Rb4SeTe [R-3m] (-3.6% biaxial strain in the (11-20) plane, other dimensions held) was studied in GW (G0W0@r2SCAN), where its calculated band gap equals 3.46 eV. AuNiPdSn$_2$ [P3m1, trigonal] (under biaxial strain of +1% in the (10-10) plane) was studied in HSE06 hybrid DFT (remark: without LO-TO splitting), where its ω$_{max}$(Γ) equals 208 1/cm. Pd$_3$Zr [Pm-3m, cubic] was studied in optB88-vdW, where its N(E) within ~0.2 eV of E$_F$ equals 0.436 states/eV per atom and its average electron speed at the Fermi level equals 2.547 10⁵ m/s. Within GLLB-SC, SrMgZn2H4F4 [Cmmm] is found to have a m$_e$* of 0.46 mₑ. N$_3$Nb$_2$Ti$_2$ [C2/m, monoclinic] was studied in HISS, where its N(E) within ~0.2 eV of E$_F$ equals 0.337 states/eV per atom. Within MACE-MPA-0 (machine-learned potential), TiMo3 [Fm-3m] (remark: without LO-TO splitting) is found to have an ω$_{max}$(Γ) of 260 1/cm. Within r2SCAN+rVV10, HfMoPtTi [P4mm, tetragonal] is found to have a V/N of 16.7 Å3/atom. Cu2SnCl6 [R3] was studied in rVV10, where its harmonic mean of the directional hole effective masses equals 3.235 mₑ, its isotropic shear modulus μ (Hill approximation) equals 8.49 GPa, its modulus of elasticity (Hill average) equals 22.43 GPa, its C11 equals 43.73 GPa and its C12 equals 20.43 GPa. GeW$_3$ [Pm-3n, cubic] (using the Cr$_3$Ge cell parameters) was studied in DFT (PBEsol), where its N(E) within ~0.2 eV of E$_F$ equals 0.325 states/eV per atom. AsBa$_3$Na$_3$Sb$_2$ [P-62m, hexagonal] was studied in PET-OMat-S (machine-learned potential), where its C44 equals 20.30 GPa, its Hill-averaged Poisson ratio equals 0.235, its longitudinal wave speed c$_L$ in a polycrystal equals 3.417 km s⁻¹, its transverse sound velocity v$_t$ of the polycrystalline aggregate equals 2.012 km s⁻¹ and its Debye temperature derived from elastic moduli equals 203.7 K. O$_4$SnZr [Pc, monoclinic] was studied in TASK, where its calculated band gap equals 4.62 eV. Within rMS-RPBEl, theta-Al$_2$Cu is found to have a formation energy per atom of -0.20 eV atom⁻¹. Experimentally, it has a formation enthalpy of -40.2 kJ/mol (θ). Within HSE06 hybrid DFT, ordered SrZr$_{0.5}$Ti$_{0.5}$O$_3$ [C2/m, monoclinic] (biaxially strained by +1.6% in the (001) plane, cell otherwise fixed) is found to have a calculated band gap of 4.05 eV. Cs4HgP2 [R-3m] was studied in DFT (PBEsol) (remark: doubtful), where its mean high-frequency relative permittivity equals 5.534, its Tr(κ$_L$)/3 at 300 K equals 0.662 W m⁻¹ K⁻¹, its lattice thermal conductivity κ$_⊥$ (normal to c) at 300 K equals 0.683 W m⁻¹ K⁻¹, its κ$_L$,c(300 K) equals 0.621 W m⁻¹ K⁻¹, its isotropic average of the lattice thermal conductivity tensor at 300 K in the absence of isotopic disorder equals 0.663 W m⁻¹ K⁻¹ and its direction-averaged n(0) equals 2.352. Within r2SCAN meta-GGA, Mo4AlSnC2 [P-6m2] is found to have a N(E) within ~0.2 eV of E$_F$ of 0.666 states/eV per atom. Within HSE06 hybrid DFT, ordered EuHf$_{0.5}$Zr$_{0.5}$P$_2$ [P2/m, monoclinic] (remark: not the ground state) is found to have a N(E) within ~0.2 eV of E$_F$ of 0.110 states/eV per atom, a near-E$_F$ spin polarization of 35.25 % and a maximum local spin moment of 6.871 μB. Within AM05, ordered Cd$_{0.75}$Hg$_{0.25}$S [R3m, rhombohedral] is found to have a V/N of 24.8 Å3/atom. AlMo$_5$PtRu [Pmm2, orthorhombic] was studied in HSE06 hybrid DFT, where its V/N equals 14.9 Å3/atom. Within GAM, Ba2Pd2Ag [C2/m] is found to have a V/N of 30.3 Å3/atom. Within DFT (PBEsol), AuIn$_2$Ti [P4/mmm, tetragonal] (ε_[001] = -1.2%, uniaxial) (remark: without LO-TO splitting) is found to have an ω$_{max}$(Γ) of 229 1/cm. CaNbSbO6 [Cm] was studied in optPBE-vdW, where its incompressibility equals 91 GPa. Within DFT-LDA, Co$_2$Mg$_3$Nb$_3$ [P-62m, hexagonal] (remark: doubtful: it includes the strain energy of another functional's geometry) is found to have a formation energy per atom of 0.08 eV atom⁻¹. Within DFT (PBEsol), Cu$_2$GaRh [P4/mmm, tetragonal] is found to have a V/N of 12.5 Å3/atom. Within LDA+SOC, FHg [I4/mmm, tetragonal] (at 4 gigapascals) (remark: without LO-TO splitting) is found to have an ω$_{max}$(Γ) of 349 1/cm. Within TASK, AlAs$_3$BIn [Pmn2$_1$, orthorhombic] (using the InAlBP$_3$ cell parameters) is found to have a calculated band gap of 0.75 eV. Within r2SCAN meta-GGA, CoPd$_7$ [I4/mmm, tetragonal] is found to have a lowest zone-centre optic mode frequency (negative when imaginary) of 98.14 1/cm. Within DFT (PBEsol), ordered Na$_{0.5}$Li$_{0.5}$BeBi [P-3m1, trigonal] is found to have a calculated band gap of 0.34 eV. AuMgSc$_2$ [P4/mmm, tetragonal] was studied in HSE06 hybrid DFT, where its Debye temperature derived from elastic moduli equals 328.2 K. Al$_2$BGaN$_4$ [I-4, tetragonal] was studied in DD-RSH-CAM, where its calculated lowest direct band-gap energy E$_{dir}$ equals 5.002 eV. Ti3ZnC [Pm-3m] was studied in r2SCAN meta-GGA (remark: without LO-TO splitting), where its ω$_{max}$(Γ) equals 710 1/cm. BiNa$_3$S$_4$ [I-43m, cubic] was studied in r2SCAN+D4, where its formation energy per atom equals -0.83 eV atom⁻¹. CdSe$_2$Sn [P6$_3$mc, hexagonal] (using the SnZnSe$_2$ cell parameters) was studied in HSE06 hybrid DFT, where its calculated band gap equals 0.35 eV.